Relaxed structures from a DFT study of an O vacancy near the interface of SiO2 on relaxed Si0.25Ge0.75(001)

They can include metastable forms and reference structures, such as a clean host or a free molecule. Learned potentials proposed many of the starting structures, and made any amorphous part.

A periodic cell (Ge70H4O71Si66, charge -2), relaxed in r2SCAN:
211
Lattice="11.2212 0 0 0 11.2212 0 0.0683 0.5976 30.4881" pbc="T T T"
O 10.595 5.53 0.085
O 11.161 0.353 0.329
O 3.578 11.146 0.407
Ge 6.686 1.181 0.495
Ge 1.685 7.418 0.475
O 5.365 9.307 0.453
Si 4.804 4.816 0.709
Si 6.683 6.39 0.713
Si 0.982 1.518 0.844
Si 10.106 10.404 0.803
Si 9.635 4.488 0.887
Si 5.884 8.375 1.709
Si 2.778 0.38 1.807
Ge 5.683 2.94 1.925
Ge 2.915 5.81 1.864
Ge 0.11 8.658 1.935
Ge 8.359 0.192 2.02
Ge 11.037 3.042 2.134
Ge 8.316 5.759 2.309
Ge 4.187 1.602 3.318
Ge 1.462 4.411 3.331
Ge 4.309 7.261 3.275
Ge 7.057 9.821 3.306
Ge 1.595 10.028 3.298
Ge 9.874 7.28 3.403
Ge 9.708 1.589 3.53
Ge 7.026 4.194 3.581
Ge 0.048 0.13 4.741
Si 2.835 3.002 4.745
Si 2.92 8.619 4.731
Ge 5.601 11.307 4.679
Ge 5.577 5.741 4.783
Ge 0.038 5.793 4.77
Si 8.485 8.613 4.809
Si 8.437 2.938 4.991
Ge 1.446 1.592 6.123
Ge 1.481 7.225 6.12
Ge 7.073 7.165 6.127
Si 4.24 9.969 6.138
Ge 6.999 1.484 6.193
Si 4.18 4.358 6.164
Si 9.869 4.38 6.19
Si 9.862 9.974 6.162
Ge 2.856 0.149 7.532
Ge 5.639 8.584 7.518
Ge 0.036 2.98 7.556
Ge 5.588 2.956 7.551
Ge 2.825 5.766 7.558
Ge 8.468 5.763 7.564
Ge 0.031 8.591 7.556
Ge 8.469 11.336 7.578
Ge 4.208 1.564 9.007
Ge 9.85 1.572 8.982
Ge 7.055 4.338 8.968
Ge 1.442 4.35 9
Ge 4.233 7.191 8.966
Ge 9.839 7.184 8.999
Ge 7.056 9.929 8.985
Ge 1.464 9.969 8.989
Si 2.847 2.981 10.39
Si 8.473 2.974 10.357
Ge 11.221 5.73 10.401
Ge 5.619 5.752 10.371
Si 2.859 8.574 10.382
Si 8.434 8.566 10.385
Ge 0.039 11.371 10.402
Ge 5.642 11.351 10.389
Ge 7.087 1.592 11.74
Si 4.216 4.357 11.747
Si 9.818 9.947 11.706
Ge 1.471 1.601 11.801
Si 9.817 4.32 11.771
Ge 1.463 7.144 11.756
Ge 7.03 7.171 11.786
Si 4.239 9.94 11.759
Ge 5.666 3.033 13.117
Ge 11.165 8.52 13.077
Ge 8.506 11.377 13.115
Ge 11.244 3.003 13.213
Ge 2.849 5.708 13.198
Ge 8.415 5.693 13.154
Ge 5.58 8.559 13.213
Ge 2.908 11.367 13.158
Ge 1.389 9.922 14.417
Ge 7.134 9.945 14.519
Ge 4.344 1.614 14.565
Ge 9.85 1.571 14.611
Ge 9.81 7.084 14.562
Ge 1.435 4.36 14.72
Ge 7.004 4.38 14.675
Ge 4.191 7.111 14.684
Si 8.482 3.002 15.94
Si 2.668 8.546 15.903
Si 8.419 8.48 15.928
Ge 0.082 11.311 15.946
Si 2.868 2.86 16.018
Ge 5.785 11.361 15.961
Ge 11.19 5.784 16.119
Ge 5.716 5.896 16.208
Ge 3.826 10.305 16.987
Si 2.061 0.826 17.094
Si 6.373 8.124 17.129
Si 10.248 9.473 17.08
Si 0.8 7.807 17.224
Si 7.232 1.576 17.311
Si 4.275 4.288 17.336
Ge 9.872 4.192 17.531
H 10.988 3.1 17.735
O 8.421 0.923 18.287
O 3.286 5.085 18.443
Si 5.548 2.674 18.531
H 4.024 9.995 18.474
O 9.853 9.939 18.627
O 6.681 8.52 18.715
O 1.885 0.811 18.763
O 1.007 7.661 18.875
O 4.406 1.573 19.002
Si 8.561 5.784 19.097
Si 9.032 11.114 19.367
O 0.858 5.172 19.598
Si 2.95 1.585 19.702
Si 2.372 4.641 19.702
O 9.889 6.629 19.725
O 2.346 3.058 19.863
O 6.186 3.209 19.93
Si 0.253 6.652 19.905
Si 6.747 9.244 20.123
O 7.76 10.497 20.166
O 10.043 0.619 20.442
O 8.128 4.914 20.511
O 5.286 9.771 20.65
Si 6.711 4.32 20.961
O 2.957 5.207 21.097
O 5.575 5.475 21.054
O 3.135 0.983 21.184
O 7.245 8.139 21.215
O 3.996 7.571 21.308
O 0.656 7.067 21.431
Si 4.206 6.014 21.677
Si 4.441 9.032 21.82
Si 10.534 11.436 21.932
O 9.97 9.933 22.146
O 0.912 11.401 22.243
O 3.123 9.84 22.268
O 6.814 3.551 22.388
Si 2.526 11.346 22.388
Si 6.928 8.066 22.787
O 9.86 1.212 23.016
Si 0.476 6.832 23.002
O 5.496 8.804 23.065
O 6.891 6.522 23.249
O 4.179 5.824 23.294
O 11.037 5.403 23.383
Si 9.66 9.124 23.497
O 10.65 7.884 23.615
O 8.1 8.771 23.628
O 3.054 0.683 23.822
O 1.878 6.987 23.802
Si 6.536 3.074 23.887
O 5.142 2.279 24.07
Si 9.268 1.929 24.327
O 7.658 1.988 24.312
O 9.802 3.428 24.375
Si 3.176 6.301 24.466
Si 10.134 4.96 24.644
Si 7.182 5.912 24.716
O 6.573 4.412 24.829
O 9.949 10.044 24.753
Si 4.051 1.401 24.872
O 8.786 5.826 24.879
O 2.778 5.005 25.341
O 3.918 7.369 25.434
O 9.723 1.194 25.702
O 3.16 2.43 25.743
O 6.524 6.957 25.788
O 4.748 11.586 25.933
O 10.988 5.093 26.007
Si 10.288 10.937 25.999
O 0.676 10.954 26.175
Si 3.21 3.889 26.411
Si 5.162 7.582 26.448
O 5.209 9.155 26.859
O 4.661 4.201 27.051
Si 4.526 10.594 27.21
O 9.63 10.268 27.322
O 2.927 10.447 27.425
Si 10.742 5.079 27.592
Si 1.466 11.086 27.578
O 2.206 3.895 27.657
O 4.948 6.72 27.808
O 9.236 5.585 27.936
O 1.422 1.416 27.978
O 10.968 3.575 28.197
Si 5.227 5.169 28.209
O 0.582 6.125 28.245
O 6.797 4.789 28.313
Si 1.22 2.929 28.468
O 5.087 11.179 28.636
Si 10.316 9.758 28.692
O 0.655 10.229 28.689
O 10.339 8.164 28.901
Si 8.072 5.446 29.049
Si 0.19 7.081 29.501
O 4.523 4.938 29.645
H 7.432 2.318 29.728
O 7.544 6.849 29.716
O 9.502 10.437 29.906
O 1.587 2.959 30.032
O 8.661 4.485 30.235
Si 5.113 11.352 30.277
H 2.758 9.027 30.412

A periodic cell (Ge70H4O71Si66, charge +2), relaxed in r2SCAN:
211
Lattice="11.2212 0 0 0 11.2212 0 0.0683 0.5976 30.4881" pbc="T T T"
O 10.616 5.566 0.108
O 11.162 0.323 0.381
O 3.596 11.131 0.435
Ge 6.694 1.166 0.473
Ge 1.694 7.43 0.454
O 5.391 9.305 0.45
Si 4.814 4.827 0.694
Si 6.709 6.389 0.716
Si 0.993 1.502 0.801
Si 10.104 10.376 0.821
Si 9.656 4.498 0.857
Si 5.9 8.384 1.706
Si 2.791 0.379 1.809
Ge 5.691 2.935 1.91
Ge 2.92 5.82 1.861
Ge 8.354 0.196 2.03
Ge 0.126 8.636 1.955
Ge 11.06 3.046 2.109
Ge 8.34 5.75 2.315
Ge 4.2 1.61 3.315
Ge 1.475 4.41 3.315
Ge 4.309 7.268 3.268
Ge 7.074 9.821 3.314
Ge 1.6 10.026 3.296
Ge 9.885 7.268 3.404
Ge 9.723 1.601 3.504
Ge 7.035 4.191 3.563
Ge 5.61 11.307 4.696
Ge 0.061 0.135 4.75
Si 2.851 3.006 4.758
Ge 0.051 5.783 4.787
Ge 5.588 5.758 4.789
Si 2.933 8.621 4.751
Si 8.495 8.605 4.832
Si 8.446 2.941 4.999
Ge 1.464 1.589 6.129
Ge 1.5 7.216 6.118
Ge 7.09 7.156 6.146
Ge 7.019 1.478 6.19
Si 4.206 4.357 6.161
Si 9.881 4.374 6.196
Si 4.254 9.966 6.152
Si 9.884 9.97 6.161
Ge 0.052 2.973 7.586
Ge 5.607 2.953 7.578
Ge 2.851 5.764 7.583
Ge 8.483 5.753 7.608
Ge 0.054 8.585 7.582
Ge 5.656 8.581 7.561
Ge 8.488 11.328 7.6
Ge 2.871 11.368 7.568
Ge 4.231 1.56 9.027
Ge 9.865 1.562 8.996
Ge 1.466 4.347 9.007
Ge 7.074 4.315 8.998
Ge 4.252 7.181 8.985
Ge 9.869 7.181 9.02
Ge 7.079 9.934 9.007
Ge 1.483 9.957 9.012
Si 8.49 2.942 10.419
Si 2.862 2.98 10.431
Ge 0.037 5.727 10.446
Ge 5.636 5.738 10.416
Si 2.885 8.566 10.429
Si 8.459 8.567 10.425
Ge 0.048 11.363 10.442
Ge 5.666 11.352 10.441
Ge 1.487 1.588 11.818
Ge 7.11 1.562 11.823
Si 4.232 4.349 11.79
Si 9.848 4.309 11.793
Ge 1.507 7.129 11.801
Ge 7.058 7.163 11.796
Si 4.271 9.931 11.787
Si 9.834 9.943 11.755
Ge 11.215 8.528 13.113
Ge 5.665 3.02 13.187
Ge 8.45 5.699 13.179
Ge 5.621 8.543 13.248
Ge 8.508 11.318 13.241
Ge 2.934 11.363 13.186
Ge 0.042 2.987 13.251
Ge 2.889 5.697 13.288
Ge 1.434 9.924 14.444
Ge 4.362 1.573 14.615
Ge 9.876 7.069 14.559
Ge 9.873 1.566 14.661
Ge 7.013 4.417 14.69
Ge 4.229 7.153 14.741
Ge 7.118 9.866 14.652
Ge 1.472 4.31 14.76
Si 8.427 2.984 15.98
Si 8.541 8.438 15.993
Si 2.705 8.571 15.961
Ge 0.112 11.31 15.972
Ge 5.775 11.334 16.047
Si 2.904 2.841 16.08
Ge 0.042 5.8 16.147
Ge 5.686 5.854 16.264
Si 10.326 9.486 17.131
Ge 3.787 10.349 17.085
Si 2.053 0.832 17.163
Si 0.86 7.823 17.274
Si 7.214 1.549 17.374
Si 4.249 4.289 17.436
Ge 9.768 4.314 17.458
Si 7.273 7.228 17.629
H 10.686 3.308 18.168
O 8.434 0.902 18.288
O 3.233 5.106 18.482
O 6.573 8.441 18.526
H 3.999 9.985 18.547
Si 5.523 2.65 18.595
O 9.904 9.939 18.655
O 1.84 0.794 18.811
O 1.04 7.708 18.915
O 4.334 1.591 19
Si 8.667 5.8 19.028
Si 9.02 11.083 19.39
O 0.789 5.234 19.613
O 9.869 6.737 19.636
Si 2.891 1.612 19.745
Si 2.291 4.66 19.739
O 2.236 3.071 19.8
Si 0.242 6.73 19.942
O 6.207 3.142 19.973
Si 6.68 9.142 19.989
O 7.711 10.379 20.036
O 7.95 5.058 20.297
O 9.976 0.618 20.47
O 5.224 9.675 20.485
Si 6.644 4.343 20.95
O 5.45 5.426 20.992
O 7.175 8.006 21.044
O 2.858 5.176 21.148
O 3.135 1.069 21.224
O 3.9 7.54 21.25
O 0.547 7.164 21.458
Si 4.12 6.003 21.688
Si 4.398 9.002 21.723
Si 10.538 11.459 21.957
O 3.126 9.868 22.175
O 9.984 9.958 22.171
O 0.923 11.422 22.204
O 6.901 3.635 22.37
Si 2.532 11.363 22.393
Si 6.907 7.986 22.646
O 5.498 8.768 22.917
O 9.903 1.252 23.033
Si 0.447 6.916 23.05
O 6.862 6.46 23.155
O 4.166 5.843 23.294
O 10.979 5.492 23.366
O 8.095 8.68 23.444
Si 9.618 9.153 23.513
O 10.706 8.005 23.73
O 3.075 0.654 23.828
O 1.888 7.018 23.762
Si 6.556 3.093 23.858
O 5.166 2.275 23.974
O 7.682 2.017 24.282
Si 9.292 1.969 24.341
O 9.814 3.472 24.366
Si 3.161 6.333 24.47
Si 10.107 5.01 24.637
Si 7.147 5.924 24.664
Si 4.087 1.425 24.834
O 6.544 4.422 24.807
O 9.653 10.099 24.784
O 8.748 5.859 24.854
O 2.751 5.047 25.344
O 3.893 7.413 25.423
O 9.747 1.246 25.721
O 3.199 2.476 25.674
O 6.491 6.997 25.7
O 4.785 11.639 25.921
O 10.974 5.16 25.99
Si 10.198 10.945 25.999
O 0.594 10.835 26.108
Si 3.21 3.913 26.384
Si 5.158 7.623 26.412
O 5.207 9.193 26.825
O 4.649 4.242 27.042
Si 4.513 10.624 27.166
O 2.906 10.486 27.339
O 9.573 10.315 27.36
Si 1.42 11.062 27.483
O 2.198 3.871 27.623
Si 10.742 5.106 27.572
O 1.319 1.405 27.836
O 4.982 6.763 27.783
O 9.244 5.626 27.937
O 10.948 3.597 28.17
Si 5.229 5.211 28.183
O 6.795 4.81 28.318
O 0.596 6.126 28.252
Si 1.183 2.902 28.387
O 5.045 11.178 28.628
Si 10.307 9.771 28.685
O 0.648 10.24 28.659
O 10.34 8.174 28.895
Si 8.076 5.467 29.031
Si 0.189 7.095 29.48
O 4.525 4.995 29.635
H 7.47 2.34 29.743
O 7.555 6.865 29.73
O 9.508 10.407 29.94
O 1.572 2.875 29.959
O 8.671 4.506 30.226
Si 5.11 11.338 30.251
H 2.777 9.057 30.452

A periodic cell (Ge70H4O71Si66, charge -1, net moment 1 μB), relaxed in r2SCAN:
211
Lattice="11.2212 0 0 0 11.2212 0 0.0683 0.5976 30.4881" pbc="T T T"
O 10.578 5.551 0.079
O 11.159 0.34 0.339
O 3.581 11.138 0.418
Ge 6.688 1.18 0.496
Ge 1.679 7.42 0.47
O 5.372 9.304 0.453
Si 4.802 4.813 0.711
Si 6.684 6.385 0.713
Si 0.985 1.505 0.835
Si 10.105 10.393 0.818
Si 9.636 4.494 0.881
Si 5.888 8.373 1.708
Si 2.779 0.377 1.812
Ge 5.684 2.938 1.926
Ge 2.914 5.813 1.86
Ge 0.113 8.652 1.944
Ge 8.358 0.194 2.024
Ge 11.046 3.044 2.118
Ge 8.317 5.756 2.311
Ge 4.188 1.602 3.321
Ge 1.464 4.411 3.326
Ge 4.309 7.261 3.273
Ge 7.059 9.822 3.307
Ge 1.597 10.025 3.303
Ge 9.874 7.277 3.405
Ge 9.715 1.596 3.522
Ge 7.027 4.194 3.582
Ge 0.05 0.134 4.737
Si 2.838 3.005 4.743
Si 2.925 8.62 4.734
Ge 5.602 11.307 4.679
Ge 5.578 5.743 4.781
Ge 0.04 5.791 4.768
Si 8.488 8.614 4.809
Si 8.443 2.941 4.988
Ge 1.448 1.595 6.12
Ge 1.483 7.224 6.117
Ge 7.075 7.168 6.125
Si 4.243 9.971 6.14
Ge 7.004 1.486 6.188
Si 4.183 4.36 6.163
Si 9.87 4.384 6.19
Si 9.866 9.978 6.16
Ge 2.858 0.154 7.528
Ge 5.593 2.958 7.547
Ge 5.643 8.587 7.519
Ge 0.038 2.983 7.553
Ge 2.828 5.768 7.555
Ge 8.47 5.769 7.563
Ge 0.036 8.594 7.552
Ge 8.473 11.339 7.573
Ge 4.211 1.567 9.002
Ge 9.852 1.576 8.978
Ge 7.057 4.342 8.964
Ge 1.444 4.354 8.994
Ge 4.235 7.194 8.962
Ge 9.843 7.191 8.998
Ge 7.061 9.935 8.983
Ge 1.467 9.972 8.984
Si 2.847 2.985 10.385
Si 8.476 2.978 10.353
Ge 11.226 5.733 10.398
Ge 5.62 5.754 10.366
Si 2.865 8.579 10.377
Si 8.44 8.575 10.385
Ge 0.042 11.376 10.394
Ge 5.645 11.355 10.385
Ge 7.086 1.6 11.737
Si 4.212 4.362 11.742
Ge 1.466 7.151 11.749
Si 9.823 9.961 11.707
Ge 1.472 1.604 11.794
Si 9.82 4.325 11.766
Ge 7.035 7.173 11.776
Si 4.245 9.945 11.754
Ge 5.655 3.036 13.111
Ge 8.421 5.7 13.149
Ge 11.177 8.534 13.067
Ge 2.914 11.373 13.149
Ge 8.503 11.389 13.116
Ge 11.244 3.006 13.205
Ge 2.851 5.716 13.198
Ge 5.589 8.56 13.204
Ge 1.402 9.929 14.409
Ge 9.815 7.105 14.544
Ge 7.139 9.944 14.511
Ge 4.344 1.615 14.563
Ge 9.859 1.576 14.614
Ge 1.45 4.344 14.712
Ge 6.983 4.401 14.657
Ge 4.2 7.115 14.678
Si 8.418 2.978 15.929
Si 8.429 8.49 15.926
Si 2.686 8.556 15.901
Ge 0.093 11.315 15.939
Si 2.874 2.855 16.03
Ge 5.785 11.354 15.953
Ge 11.236 5.832 16.091
Ge 5.699 5.891 16.214
Ge 3.837 10.31 16.998
Si 2.064 0.818 17.099
Si 6.373 8.126 17.125
Si 10.259 9.486 17.067
Si 0.819 7.842 17.23
Si 7.215 1.547 17.334
Si 4.269 4.286 17.352
Ge 9.809 4.278 17.402
H 10.781 3.255 18.037
O 8.423 0.916 18.296
Si 5.533 2.657 18.54
O 3.289 5.082 18.467
H 4.038 9.998 18.483
O 9.882 9.937 18.619
O 6.744 8.332 18.74
O 1.867 0.793 18.765
O 1.009 7.706 18.885
O 4.373 1.583 19.011
Si 8.718 5.658 19.136
Si 9.036 11.091 19.366
O 0.869 5.218 19.626
Si 2.915 1.586 19.708
Si 2.368 4.637 19.722
O 9.906 6.637 19.718
O 2.281 3.052 19.834
O 6.197 3.178 19.934
Si 0.286 6.701 19.93
Si 6.777 9.149 20.107
O 7.759 10.425 20.11
O 10.029 0.598 20.452
O 8.105 4.897 20.472
O 5.307 9.68 20.599
Si 6.693 4.286 20.976
O 2.964 5.157 21.127
O 5.573 5.449 21.054
O 3.112 1.003 21.192
O 7.29 8.082 21.226
O 3.981 7.531 21.316
O 0.626 7.136 21.454
Si 4.206 5.983 21.702
Si 4.456 8.995 21.799
Si 10.537 11.422 21.943
O 3.156 9.837 22.231
O 9.928 9.939 22.172
O 0.918 11.345 22.235
O 6.853 3.535 22.395
Si 2.534 11.329 22.388
Si 6.942 8.016 22.793
O 9.91 1.235 23.015
Si 0.489 6.896 23.038
O 5.515 8.774 23.039
O 4.197 5.796 23.313
O 6.88 6.473 23.253
O 11.015 5.479 23.389
Si 9.648 9.146 23.541
O 8.116 8.691 23.646
O 10.732 7.985 23.697
O 3.068 0.661 23.819
O 1.918 6.996 23.783
Si 6.567 3.044 23.9
O 5.173 2.244 24.051
O 7.697 1.965 24.315
Si 9.311 1.952 24.326
O 9.795 3.468 24.316
Si 3.19 6.295 24.479
Si 10.131 4.987 24.647
Si 7.18 5.893 24.733
O 6.597 4.38 24.84
O 9.819 10.123 24.773
Si 4.068 1.388 24.865
O 8.785 5.847 24.899
O 2.764 5.008 25.347
O 3.926 7.367 25.44
O 9.807 1.264 25.712
O 3.182 2.437 25.713
O 6.516 6.939 25.794
O 4.757 11.581 25.934
O 10.989 5.08 26.008
Si 10.28 10.973 26.014
O 0.671 10.888 26.154
Si 3.212 3.885 26.406
Si 5.166 7.579 26.462
O 5.22 9.153 26.862
O 4.659 4.21 27.045
Si 4.53 10.589 27.213
O 9.62 10.329 27.347
O 2.929 10.437 27.411
O 2.204 3.873 27.645
Si 10.741 5.07 27.596
Si 1.463 11.062 27.557
O 4.948 6.722 27.823
O 1.395 1.402 27.919
O 9.235 5.578 27.934
O 10.965 3.567 28.199
Si 5.225 5.167 28.214
O 0.582 6.117 28.247
O 6.795 4.787 28.314
Si 1.213 2.905 28.448
O 5.08 11.178 28.64
Si 10.315 9.768 28.696
O 0.657 10.23 28.69
O 10.34 8.168 28.866
Si 8.071 5.443 29.048
Si 0.182 7.088 29.488
O 4.521 4.929 29.649
H 7.435 2.32 29.732
O 7.544 6.847 29.717
O 9.503 10.414 29.927
O 1.596 2.913 30.008
O 8.661 4.484 30.235
Si 5.114 11.35 30.28
H 2.753 9.032 30.416

A periodic cell (Ge70H4O71Si66, charge -1, net moment 1 μB), relaxed in r2SCAN:
211
Lattice="11.2212 0 0 0 11.2212 0 0.0683 0.5976 30.4881" pbc="T T T"
O 10.57 5.556 0.087
O 11.149 0.308 0.351
O 5.371 9.292 0.442
O 3.575 11.123 0.424
Ge 6.68 1.161 0.498
Ge 1.679 7.417 0.5
Si 4.81 4.822 0.721
Si 6.688 6.386 0.729
Si 0.977 1.482 0.81
Si 10.094 10.367 0.842
Si 9.632 4.489 0.882
Si 5.889 8.372 1.708
Si 2.772 0.374 1.813
Ge 5.68 2.93 1.92
Ge 2.919 5.807 1.88
Ge 8.351 0.18 2.036
Ge 0.108 8.64 1.97
Ge 11.052 3.034 2.098
Ge 8.319 5.747 2.322
Ge 4.184 1.598 3.325
Ge 1.461 4.394 3.333
Ge 4.314 7.26 3.286
Ge 7.054 9.808 3.323
Ge 1.597 10.022 3.315
Ge 9.872 7.264 3.428
Ge 9.721 1.591 3.52
Ge 7.022 4.184 3.586
Ge 0.049 0.131 4.745
Si 2.929 8.615 4.747
Ge 5.599 11.3 4.688
Si 2.838 3 4.75
Ge 5.582 5.736 4.79
Ge 0.044 5.773 4.78
Si 8.486 8.603 4.825
Si 8.448 2.933 4.992
Ge 1.455 1.583 6.138
Ge 1.489 7.213 6.123
Ge 7.008 1.475 6.194
Si 4.187 4.351 6.17
Si 9.878 4.365 6.209
Ge 7.081 7.151 6.153
Si 4.248 9.961 6.163
Si 9.87 9.968 6.167
Ge 5.655 8.583 7.539
Ge 5.601 2.947 7.56
Ge 0.047 2.972 7.571
Ge 8.483 5.747 7.593
Ge 2.84 5.763 7.565
Ge 0.043 8.582 7.563
Ge 8.482 11.333 7.582
Ge 2.864 11.36 7.555
Ge 4.223 1.559 9.026
Ge 9.862 1.561 8.997
Ge 1.457 4.346 9.008
Ge 7.07 4.31 8.998
Ge 4.249 7.182 8.981
Ge 9.859 7.18 9.023
Ge 1.473 9.948 9.013
Ge 7.075 9.934 9.002
Si 8.49 2.946 10.395
Si 2.861 2.981 10.406
Ge 0.027 5.726 10.421
Ge 5.636 5.736 10.384
Si 2.885 8.568 10.402
Si 8.456 8.57 10.4
Ge 0.048 11.359 10.417
Ge 5.66 11.354 10.413
Si 9.833 9.942 11.743
Ge 1.482 1.593 11.805
Ge 7.111 1.563 11.809
Si 4.233 4.35 11.774
Si 9.84 4.312 11.781
Ge 1.504 7.13 11.784
Ge 7.053 7.166 11.779
Si 4.264 9.937 11.774
Ge 11.215 8.528 13.082
Ge 0.043 2.998 13.217
Ge 5.665 3.021 13.153
Ge 8.445 5.704 13.152
Ge 5.619 8.55 13.213
Ge 8.51 11.325 13.208
Ge 2.93 11.366 13.158
Ge 2.891 5.7 13.253
Ge 1.425 9.929 14.428
Ge 9.876 7.072 14.544
Ge 4.362 1.579 14.594
Ge 9.873 1.579 14.636
Ge 7.119 9.869 14.628
Ge 1.475 4.316 14.738
Ge 7.007 4.417 14.666
Ge 4.227 7.161 14.718
Si 2.695 8.573 15.941
Si 8.422 2.989 15.951
Si 8.548 8.445 15.978
Ge 0.108 11.319 15.954
Ge 5.779 11.338 16.018
Si 2.905 2.846 16.06
Ge 0.052 5.813 16.126
Ge 5.694 5.865 16.237
Si 2.053 0.834 17.139
Si 10.333 9.491 17.113
Ge 3.785 10.355 17.053
Si 7.212 1.558 17.35
Si 0.852 7.836 17.26
Si 4.26 4.293 17.409
Ge 9.764 4.326 17.421
Si 7.287 7.23 17.607
H 10.671 3.326 18.159
O 8.419 0.92 18.306
O 3.252 5.102 18.49
O 6.589 8.445 18.529
H 3.988 9.996 18.523
Si 5.527 2.659 18.563
O 9.91 9.951 18.648
O 1.845 0.801 18.802
O 1.034 7.71 18.915
O 4.348 1.594 19.003
Si 8.669 5.801 18.993
Si 9.024 11.09 19.374
O 0.801 5.23 19.622
Si 2.901 1.612 19.723
Si 2.304 4.657 19.731
O 9.866 6.717 19.665
O 2.245 3.071 19.827
Si 0.241 6.725 19.928
O 6.189 3.14 19.969
Si 6.698 9.144 19.979
O 7.732 10.377 20.057
O 7.951 5.056 20.28
O 9.981 0.62 20.472
O 5.244 9.679 20.495
Si 6.651 4.342 20.923
O 5.461 5.431 21.003
O 7.179 8.006 21.047
O 3.14 1.062 21.211
O 2.863 5.18 21.15
O 3.909 7.543 21.26
O 0.55 7.157 21.455
Si 4.125 6.002 21.685
Si 4.414 9.004 21.721
Si 10.547 11.461 21.949
O 3.142 9.868 22.183
O 9.989 9.963 22.18
O 0.932 11.413 22.206
O 6.911 3.637 22.354
Si 2.544 11.365 22.382
Si 6.913 7.982 22.642
O 5.508 8.769 22.924
O 9.926 1.258 23.035
Si 0.45 6.913 23.042
O 6.863 6.459 23.159
O 4.167 5.842 23.295
O 10.977 5.494 23.376
O 8.104 8.668 23.444
Si 9.623 9.152 23.515
O 10.716 8.009 23.729
O 3.084 0.661 23.82
Si 6.566 3.092 23.837
O 1.888 7.014 23.762
O 5.183 2.263 23.961
O 7.696 2.02 24.265
Si 9.305 1.969 24.341
O 9.826 3.472 24.383
Si 3.161 6.329 24.471
Si 10.111 5.014 24.654
Si 7.144 5.92 24.665
Si 4.099 1.424 24.831
O 6.547 4.415 24.796
O 9.639 10.094 24.789
O 8.745 5.856 24.855
O 2.747 5.045 25.343
O 3.891 7.41 25.422
O 9.744 1.238 25.72
O 3.219 2.487 25.661
O 6.484 6.992 25.698
O 4.793 11.639 25.917
O 10.972 5.176 26.003
Si 10.195 10.934 26.007
O 0.59 10.822 26.09
Si 3.213 3.916 26.392
Si 5.153 7.619 26.419
O 5.206 9.194 26.812
O 4.649 4.257 27.042
Si 4.513 10.626 27.175
O 2.902 10.484 27.301
O 9.576 10.31 27.365
Si 1.417 11.059 27.469
O 2.195 3.859 27.619
Si 10.736 5.106 27.593
O 1.317 1.408 27.786
O 4.975 6.764 27.783
O 9.232 5.612 27.937
O 10.945 3.584 28.149
Si 5.229 5.212 28.206
O 6.795 4.814 28.301
O 0.596 6.114 28.268
Si 1.178 2.889 28.389
O 0.651 10.245 28.642
O 5.03 11.173 28.628
Si 10.313 9.763 28.699
O 10.359 8.165 28.864
Si 8.069 5.461 29.051
Si 0.193 7.09 29.508
O 4.522 4.991 29.641
H 7.437 2.304 29.739
O 7.542 6.858 29.728
O 1.568 2.842 29.946
O 9.509 10.391 29.942
O 8.658 4.489 30.227
Si 5.101 11.338 30.272
H 2.742 9.038 30.439
